formula  case  method  remark  result
h-BN-like GaN with 41.7% Y substitution on the cation sublattice, layers constrained to be planar  no applied stress, one SQS realization with cell contents Ga28Y20N48  r2SCAN+rVV10  -  effective coordination number of gallium 3.7; mean bond length around Ga 1.993 Å; effective coordination number of yttrium 4.6; mean bond length around Y 2.276 Å; effective coordination number of nitrogen 3.6; mean bond length around N 2.072 Å
wurtzite-structure GaN with 16.7% of its cation sites occupied by La  (0001) thin film under +2% biaxial strain, one quasirandom Ga40La8N48 supercell  r2SCAN+rVV10  -  effective coordination number of gallium 3.9; mean bond length around Ga 1.982 Å; effective coordination number of lanthanum 4.1; mean bond length around La 2.370 Å; effective coordination number of nitrogen 3.5; mean bond length around N 1.996 Å
rock salt GaN with Y on 33.3% of the cation sites  stress-free, one quasi-random Ga32Y16N48 cell  r2SCAN+rVV10  -  effective coordination number of gallium 4.3; mean bond length around Ga 2.048 Å; effective coordination number of yttrium 5.4; mean bond length around Y 2.348 Å; effective coordination number of nitrogen 4.2; mean bond length around N 2.117 Å
wurtzite GaN co-doped with Mg (12.5% of cation sites) and Zr (12.5% of cation sites)  no applied stress, one SQS realization with cell contents Ga36Mg6Zr6N48  r2SCAN+rVV10  -  effective coordination number of gallium 3.9; mean bond length around Ga 1.953 Å; effective coordination number of zirconium 3.9; mean bond length around Zr 2.060 Å; effective coordination number of magnesium 4.0; mean bond length around Mg 2.060 Å
wurtzite-structure GaN with 16.7% of its cation sites occupied by In  (0001) thin film under -1% biaxial strain, one quasirandom Ga40In8N48 supercell  r2SCAN+rVV10  -  effective coordination number of gallium 4.0; mean bond length around Ga 1.943 Å; effective coordination number of indium 4.0; mean bond length around In 2.111 Å; effective coordination number of nitrogen 3.9; mean bond length around N 1.960 Å
In-doped rocksalt Ga0.75Sc0.25N with 8.33% of the cation sites substituted  no applied stress, one SQS realization with cell contents Ga32Sc12In4N48  r2SCAN+rVV10  -  effective coordination number of gallium 5.9; mean bond length around Ga 2.134 Å; effective coordination number of scandium 5.9; mean bond length around Sc 2.202 Å; effective coordination number of indium 5.9; mean bond length around In 2.235 Å
h-BN-like Ga0.75Sc0.25N with 4.17% La substitution on the cation sublattice, layers constrained to be planar  no applied stress, one SQS realization with cell contents Ga34Sc12La2N48  r2SCAN+rVV10  -  effective coordination number of gallium 3.8; mean bond length around Ga 1.985 Å; effective coordination number of scandium 4.6; mean bond length around Sc 2.122 Å; effective coordination number of lanthanum 4.8; mean bond length around La 2.338 Å
anatase TiO2 with 2 Ga for Ti and 1 W for Ti in 8 formula units  lowest arrangement found, stress-free, space group Cm  r2SCAN+rVV10  not checked against measurements  Ga effective coordination number 5.9; largest deviation of Ga from its ideal lattice site 0.05 Å; mean bond distance around W 1.906 Å; shortest W bond length 1.878 Å; W effective coordination number 5.9; largest deviation of W from its ideal lattice site 0.02 Å
h-BN-like GaN with 8.33% Gd substitution on the cation sublattice, layers constrained to be planar  -2% biaxial strain relative to the wurtzite phase's (0001) plane, one Ga44Gd4N48 SQS cell  r2SCAN+rVV10  -  effective coordination number of gallium 3.2; mean bond length around Ga 1.851 Å; effective coordination number of gadolinium 4.2; mean bond length around Gd 2.236 Å; effective coordination number of nitrogen 3.0; mean bond length around N 1.854 Å
layered hexagonal GaN co-doped with 8.33 cat% Mg and 4.17 cat% Nb, held flat  no applied stress, one SQS realization with cell contents Ga42Mg4Nb2N48  r2SCAN+rVV10  -  effective coordination number of gallium 3.6; mean bond length around Ga 1.948 Å; effective coordination number of magnesium 4.2; mean bond length around Mg 2.082 Å; effective coordination number of niobium 4.0; mean bond length around Nb 1.973 Å
monoclinic (P21/c) ZrO2 with Ga on 12.5% of the cation sites and compensating vacancies on 3.12% of the O sites  clamped to the polar phase's (001) plane at +2% biaxial strain, in its own lowest orientation, one quasi-random Zr28Ga4O62 cell  r2SCAN+rVV10  -  effective coordination number of gallium 5.1; mean bond length around Ga 1.978 Å; effective coordination number of zirconium 6.4; mean bond length around Zr 2.131 Å; effective coordination number of oxygen 3.3; mean bond length around O 2.113 Å
hexagonal GaN (layered, basal planes fixed flat) with site occupancies of 4.17% Zn (cation) and 4.17% O (anion)  no applied stress, one SQS realization with cell contents Ga46Zn2N46O2  r2SCAN+rVV10  -  effective coordination number of gallium 3.5; mean bond length around Ga 1.935 Å; effective coordination number of zinc 3.4; mean bond length around Zn 1.992 Å; effective coordination number of nitrogen 3.5; mean bond length around N 1.937 Å
h-BN-like Ga0.75Sc0.25N with 2.08% In substitution on the cation sublattice, layers constrained to be planar  no applied stress, one SQS realization with cell contents Ga35Sc12InN48  r2SCAN+rVV10  -  effective coordination number of gallium 3.9; mean bond length around Ga 1.985 Å; effective coordination number of scandium 4.6; mean bond length around Sc 2.119 Å; effective coordination number of indium 4.5; mean bond length around In 2.152 Å
monoclinic Hf0.5Zr0.5O2 of space group P21/c doped with La (6.25% of cation sites) and Ga (6.25% of cation sites), compensated by vacancies on 3.12% of O sites  no applied stress, one SQS realization with cell contents Hf14Zr14La2Ga2O62  r2SCAN+rVV10  -  effective coordination number of gallium 4.6; mean bond length around Ga 1.961 Å; effective coordination number of oxygen 3.3; mean bond length around O 2.126 Å
wurtzite GaN co-doped with Mg (8.33% of cation sites) and Hf (8.33% of cation sites)  no applied stress, one SQS realization with cell contents Ga40Mg4Hf4N48  r2SCAN+rVV10  -  effective coordination number of gallium 4.0; mean bond length around Ga 1.949 Å; effective coordination number of magnesium 4.0; mean bond length around Mg 2.057 Å; effective coordination number of hafnium 4.0; mean bond length around Hf 2.040 Å
antipolar o-Hf0.5Zr0.5O2 (Pbca) with 6.25% Ga cation substitution compensated by 1.56% vacancies on the O sublattice  εxx = εyy = +1% referred to the polar phase's (111) plane, this phase's own lowest-energy orientation, one SQS realization, Hf15Zr15Ga2O63  r2SCAN+rVV10  -  effective coordination number of gallium 4.9; mean bond length around Ga 1.973 Å; effective coordination number of hafnium 6.8; mean bond length around Hf 2.139 Å; effective coordination number of zirconium 6.6; mean bond length around Zr 2.147 Å